{"compound": "hydrogen-terminated germanium (100) in the 2×1 reconstruction (one H at each end of every dimer)", "system": "recoil ejection of GeH from the surface, kick 25° from the outward normal at a random open azimuth to the group GeH as a whole, which has 3 Ge-Ge bonds to the surface and whose Ge lies 1.45 Å below the highest atom, 1.28 nm² cell at 0 K, one trajectory after a recoil of 7.703 eV", "method": "r²SCAN molecular dynamics", "height gain of the GeH after 13.2 fs [Å]": 0.52, "height gain of the GeH after 28.33 fs [Å]": 1.04, "height gain of the GeH after 45.68 fs [Å]": 1.51, "height gain of the GeH after 69.37 fs [Å]": 2.02, "height gain of the GeH after 99.1 fs [Å]": 2.51, "height gain of the GeH after 134.16 fs [Å]": 3.01}